With r2SCAN meta-GGA, we obtain for Hf$_4$PdZn (space group Cmmm, No. 65) an electronic density of states N(E$_F$) with SO coupling of 0.38 per eV per atom.
Calculations on TaW2 (space group C2/m) with r2SCAN meta-GGA yield an electronic density of states N(E$_F$) with SO coupling of 0.41 per eV per atom and a cohesion energy calculated with SO coupling of 7.66 eV atom⁻¹.
Calculations on CaSb (space group P-62m) with r2SCAN+rVV10 yield an electronic density of states N(E$_F$) with SO coupling of 0.18 per eV per atom.
Calculations on RhGaSb (space group F$\bar{4}$3m, No. 216) with r2SCAN meta-GGA yield an electronic density of states N(E$_F$) with SO coupling of 0.36 per eV per atom.
With r2SCAN meta-GGA, we obtain for Ti$_2$TaGaC$_2$ (space group P6$_3$/mmc, No. 194) an electronic density of states N(E$_F$) with SO coupling of 0.33 per eV per atom.
With r2SCAN meta-GGA, we obtain for SrAuSn2 (space group Cmcm) an electronic density of states N(E$_F$) with SO coupling of 0.32 per eV per atom.
With r2SCAN meta-GGA, we obtain for Ca$_2$Pt$_3$Ge (space group R$\bar{3}$m, No. 166) an electronic density of states N(E$_F$) with SO coupling of 0.47 per eV per atom.
With r2SCAN meta-GGA, we obtain for BaAuAl (space group P2$_1$3, No. 198) an electronic density of states N(E$_F$) with SO coupling of 0.23 per eV per atom.
With r2SCAN meta-GGA, we obtain for ScAuZnAl (space group F$\bar{4}$3m, No. 216) an electronic density of states N(E$_F$) with SO coupling of 0.27 per eV per atom.
Calculations on La$_5$Sn$_3$ (space group I4/mcm, No. 140) with r2SCAN meta-GGA yield an electronic density of states N(E$_F$) with SO coupling of 0.84 per eV per atom.
With r2SCAN+rVV10, we obtain for AlSnSe2 (space group I4/mcm) an electronic density of states N(E$_F$) with SO coupling of 0.32 per eV per atom.
Calculations on ZrTa$_2$Mn$_9$ (space group R$\bar{3}$m, No. 166) with r2SCAN meta-GGA yield an electronic density of states N(E$_F$) with SO coupling of 0.60 per eV per atom and a cohesion energy calculated with SO coupling of 4.16 eV atom⁻¹.
Calculations on Ra2MnZn2As2O2 (space group I4/mmm) with r2SCAN meta-GGA yield an electronic density of states N(E$_F$) with SO coupling of 0.05 per eV per atom.
With r2SCAN meta-GGA, we obtain for TiPt$_2$Ga$_2$ (space group Pmmn, No. 59) an electronic density of states N(E$_F$) with SO coupling of 0.50 per eV per atom.
With r2SCAN meta-GGA, we obtain for HfTiRu (space group Amm2, No. 38) an electronic density of states N(E$_F$) with SO coupling of 0.70 per eV per atom and a cohesion energy calculated with SO coupling of 6.13 eV atom⁻¹.
With r2SCAN meta-GGA, we obtain for LaIr$_3$Zn$_2$ (space group P6/mmm, No. 191) an electronic density of states N(E$_F$) with SO coupling of 0.71 per eV per atom and a cohesion energy calculated with SO coupling of 4.85 eV atom⁻¹.